1. LaMg₅Sb₄ [P3̄m1]: r²SCAN+rVV10 energy of formation -0.67 eV per atom
2. C₁₇H₁₃N₃O [P1̄]: r²SCAN+rVV10 energy of formation 0.01 eV per atom
3. CuGaIBr₃ [P1]: r²SCAN+rVV10 energy of formation -0.67 eV per atom
4. Ta₂VB₆ [P6/mmm]: r2SCAN energy of formation -0.71 eV per atom
5. MgIrGa [P-6m2]: r2SCAN energy of formation -0.49 eV per atom
6. TaNi2Al3 [P4/mmm]: r2SCAN energy of formation -0.56 eV per atom
7. CsSrFe₂Br₈ [P1̄]: r²SCAN+U+rVV10 energy of formation -1.31 eV per atom
8. C₃H₁₀N₉NaO₅ [Pc]: r²SCAN+rVV10 energy of formation -0.45 eV per atom